LAK on r2SCAN geometries gives an O atom (bonded to 2 In and 1 Ga; 2.79 Å from the defect) at an O vacancy (charge 0; the missing O was bonded to 2 Ga and 1 Zn; nearest metals Ga at 1.4 Å, Ga at 1.5 Å, Zn at 2.8 Å, In at 2.9 Å and In at 3.4 Å) in non-crystalline InGaZnO4 (remark: such values missed their lab check; a learned potential made the glass; includes a lasting rearrangement of the glass) a C_Q (e²qQ/h) of ¹⁷O of 4.52 MHz.
HSE06 on r2SCAN geometries predicts that an O atom (neighbours In at 2.06 Å (which has 4 O), Ga at 2.14 Å (5 O), In at 2.19 Å (5 O), Zn at 2.28 Å (5 O); 2.59 Å from the defect) at an O vacancy (charge +2; the missing O was bonded to 3 In and 1 Ga; nearest metals In at 2.2 Å, In at 2.4 Å, Ga at 2.6 Å, In at 2.8 Å and In at 3.8 Å) in non-crystalline In–Ga–Zn oxide with [In]:[Ga]:[Zn] = 4:1:1 (remark: such values missed their lab check; a learned potential made the glass; the sign means little, as η is near 1) has a C_Q (e²qQ/h) of ¹⁷O of 4.10 MHz and an EFG asymmetry parameter η of 0.92.
HSE06 on r2SCAN geometries gives an O atom (bonded to 2 Ga and 1 Zn; 3.32 Å from the defect) at an O vacancy (charge +2; the missing O was bonded to 1 Ga and 2 Zn; nearest metals Zn at 2.4 Å, Zn at 2.6 Å, Ga at 2.8 Å, Ga at 3.4 Å and Ga at 3.4 Å) in non-crystalline In–Ga–Zn oxide with [In]:[Ga]:[Zn] = 1:3:2 (remark: such values missed their lab check; a learned potential made the glass) a C_Q (e²qQ/h) of ¹⁷O of 5.25 MHz.
HSE06 on r2SCAN geometries gives an O atom (bonded to 3 In; 2.82 Å from the defect) at interstitial H (charge -1; as H on metal; nearest metals In at 1.9 Å, In at 2.2 Å, In at 2.5 Å, In at 3.4 Å and In at 3.6 Å) in non-crystalline In–Ga–Zn oxide with [In]:[Ga]:[Zn] = 10:1:1 (remark: such values missed their lab check; a learned potential made the glass; usually not the lowest form at this charge; includes a lasting rearrangement of the glass) a C_Q (e²qQ/h) of ¹⁷O of 5.61 MHz.
LAK on r2SCAN geometries gives an O atom (bonded to 3 Ga; 3.54 Å from the defect) at an O vacancy (charge 0; the missing O was bonded to 3 Ga; nearest metals Ga at 1.4 Å, Ga at 1.6 Å, Ga at 2.1 Å, Ga at 3.0 Å and Ga at 3.4 Å) in non-crystalline Ga2O3 (remark: such values missed their lab check; a learned potential made the glass) a C_Q (e²qQ/h) of ¹⁷O of 4.40 MHz.
r2SCAN predicts that an O atom (bonded to 1 In, 1 Ga and 2 Zn at 1.85 to 2.19 Å) in non-crystalline In–Ga–Zn oxide with [In]:[Ga]:[Zn] = 2:1:2 (defect-free, melt-quenched sample 4) (remark: such values missed their lab check; a learned potential made the glass) has a C_Q (e²qQ/h) of ¹⁷O of 2.71 MHz and an EFG asymmetry parameter η of 0.86.
LAK on r2SCAN geometries gives an O atom (bonded to 2 In and 1 Ga; to 1 In, 1 Ga and 1 Zn without the defect; 2.55 Å from the defect) at interstitial H (charge -1; as H on metal; nearest metals Zn at 1.6 Å, Ga at 1.8 Å, In at 3.1 Å, Ga at 3.2 Å and Ga at 3.2 Å) in amorphous In-Ga-Zn oxide (In:Ga:Zn = 1:2:1) (remark: such values missed their lab check; a learned potential made the glass; usually not the lowest form at this charge) a C_Q (e²qQ/h) of ¹⁷O of 5.37 MHz.
r2SCAN gives an O atom (bonded to 1 In and 3 Zn; 2.66 Å from the defect) at an O vacancy (charge 0; the missing O was bonded to 1 In and 3 Zn; nearest metals In at 1.5 Å, Zn at 1.5 Å, Zn at 2.4 Å, Zn at 2.9 Å and In at 3.5 Å) in non-crystalline In–Ga–Zn oxide with [In]:[Ga]:[Zn] = 5:1:6 (remark: such values missed their lab check; a learned potential made the glass; it may ionize in a larger cell) a C_Q (e²qQ/h) of ¹⁷O of 3.34 MHz and an EFG asymmetry parameter η of 0.18.
LAK on r2SCAN geometries gives an O atom (bonded to 1 In and 4 Zn; 3.90 Å from the defect) at interstitial H (charge +1; as a hydroxyl; nearest metals Zn at 2.3 Å, Zn at 2.4 Å, Zn at 2.4 Å, Zn at 2.6 Å and Zn at 2.6 Å) in amorphous In-Zn oxide (In:Zn = 1:3) (remark: such values missed their lab check; a learned potential made the glass) a C_Q (e²qQ/h) of ¹⁷O of -1.88 MHz.
LAK on r2SCAN geometries predicts that an O atom (bonded to 2 In and 1 Ga; 3.20 Å from the defect) at interstitial H (charge -1; as H on metal; nearest metals Ga at 1.6 Å, In at 2.5 Å, Zn at 3.3 Å, Zn at 3.3 Å and In at 3.3 Å) in amorphous In-Ga-Zn oxide (In:Ga:Zn = 2:2:1) (remark: such values missed their lab check; a learned potential made the glass; usually not the lowest form at this charge) has a C_Q (e²qQ/h) of ¹⁷O of 5.58 MHz.
r2SCAN gives an O atom (bonded to 2 In, 1 Ga and 1 Zn; 3.84 Å from the defect) at interstitial H (charge -1; as a hydroxyl; nearest metals Ga at 2.4 Å, Zn at 2.6 Å, In at 2.7 Å, Ga at 2.8 Å and In at 2.9 Å) in amorphous In-Ga-Zn oxide (In:Ga:Zn = 3:2:1) (remark: such values missed their lab check; a learned potential made the glass; it may ionize in a larger cell; metals trap two of the electrons, and in HSE06 such forms are almost never as stable as charge +1) a C_Q (e²qQ/h) of ¹⁷O of -1.63 MHz and an EFG asymmetry parameter η of 0.62.
LAK on r2SCAN geometries gives an O atom (bonded to 4 In; 2.51 Å from the defect) at an O vacancy holding two H (charge 0; as two H on metals; the missing O was bonded to 2 In and 2 Ga; nearest metals Ga at 2.1 Å, In at 2.1 Å, Ga at 2.2 Å, In at 2.5 Å and Ga at 3.3 Å) in amorphous In-Ga oxide (In:Ga = 3:1) (remark: such values missed their lab check; a learned potential made the glass) a C_Q (e²qQ/h) of ¹⁷O of 1.06 MHz.
HSE06 on r2SCAN geometries predicts that an O atom (bonded to 1 In, 1 Ga and 2 Zn; to 1 Ga and 2 Zn without the defect; 3.42 Å from the defect) at an O vacancy (charge 0; the missing O was bonded to 1 In, 1 Ga and 2 Zn; nearest metals Zn at 1.7 Å, In at 1.7 Å, Ga at 2.0 Å, Zn at 2.4 Å and Zn at 3.5 Å) in non-crystalline In–Ga–Zn oxide with [In]:[Ga]:[Zn] = 2:1:3 (remark: such values missed their lab check; a learned potential made the glass; it may ionize in a larger cell; includes a lasting rearrangement of the glass) has a C_Q (e²qQ/h) of ¹⁷O of -2.82 MHz.
LAK on r2SCAN geometries predicts that an O atom (bonded to 2 Ga and 1 Zn; 3.30 Å from the defect) at interstitial H (charge +1; as a hydroxyl; nearest metals In at 2.5 Å, Zn at 2.5 Å, Zn at 2.5 Å, Ga at 2.9 Å and In at 3.2 Å) in amorphous In-Ga-Zn oxide (In:Ga:Zn = 1:1:2) (remark: such values missed their lab check; a learned potential made the glass) has a C_Q (e²qQ/h) of ¹⁷O of 4.64 MHz.
LAK on r2SCAN geometries gives an O atom (bonded to 1 In and 2 Ga; 2.65 Å from the defect) at an O vacancy holding one H (charge -1; as H on metal; the missing O was bonded to 2 In and 2 Ga; nearest metals Ga at 1.9 Å, Ga at 2.4 Å, In at 2.5 Å, In at 2.6 Å and In at 2.7 Å) in a-In-Ga-O (cation ratio In:Ga = 1:2) (remark: such values missed their lab check; a learned potential made the glass; metals trap two of the electrons, and in HSE06 such forms are almost never as stable as charge +1) a C_Q (e²qQ/h) of ¹⁷O of 5.21 MHz.
LAK on r2SCAN geometries gives an O atom (bonded to 3 In and 1 Zn; 3.84 Å from the defect) at an O vacancy holding one H (charge +1; as H on metal; the missing O was bonded to 1 In and 3 Zn; nearest metals In at 2.0 Å, Zn at 2.1 Å, Zn at 2.2 Å, Zn at 2.7 Å and Zn at 3.2 Å) in amorphous In-Ga-Zn oxide (In:Ga:Zn = 3:1:1) (remark: such values missed their lab check; a learned potential made the glass) a C_Q (e²qQ/h) of ¹⁷O of -3.05 MHz.